Calculated properties

Formula	Space group	System	Method	Formation energy [eV per atom]	measured
Ca5 Na2 O5	I4/mmm	-	r²SCAN	-2.59	-
Ag3AsI6	R3	-	r²SCAN+rVV10	-0.20	-
Ce4 Rh3	I4̄3d	-	r²SCAN	-0.69	-
Ba3AsN	P63/mmc	-	HSE06	-0.87	-
Ag4 As2 Sr1	R3̄m	-	r²SCAN	-0.38	-
CuMg2SbS4	R3m	-	r²SCAN+rVV10	-0.92	-
CaIr2Si2	I4/mmm	-	r²SCAN	-1.02	-
As1 Ca1 Sn1	Pnma	-	r²SCAN	-0.71	-
Cl5 Nb1 O1 Rb2	Pc	-	r²SCAN	-2.10	-
indium oxide iodide (InOI)	Pmmn	-	r²SCAN+rVV10	-1.30	-
Cu1 Pt7 Sc4 Zr4	P4/mmm	NM calculation	r²SCAN	-1.03	-
scandium(III) phosphate (ScPO₄)	Cmcm	-	r²SCAN	-3.11	-
Bi1 Se2 Ta1	P6̄m2	-	r²SCAN+rVV10	-0.67	-
Al1 Cu2	P6̄2m	-	r²SCAN	-0.16	Al1 Cu2 (phase not stated): formation enthalpy = -16.5 kcal/mol (298 K)
Cs2 Te5 Zn2	C2/m	-	PBEsol	-0.59	-
Ge2 Rb2 Se5	C2/c	-	r²SCAN+rVV10	-0.81	-
copper silver sulfide (AgCuS)	Cmme	-	r²SCAN	-0.16	-
Li3Ni4BeAl6	R-3m	-	r²SCAN	-0.45	-
Br2 Cs1 In1 S1	Cmce	-	r²SCAN+rVV10	-1.33	-
Al1 Ga1 O4 Sr1	P2₁	-	r²SCAN	-2.88	-
Cs1 Cu1 Se1	Cmcm	-	r²SCAN+rVV10	-0.83	-
HfS2	I41/amd	-	r²SCAN	-1.69	-
Sc3AsSe2Cl2	Immm	-	HSE06+D3	-2.01	-
Rb2K2Nb2O7	P-3m1	-	r²SCAN+rVV10	-2.42	-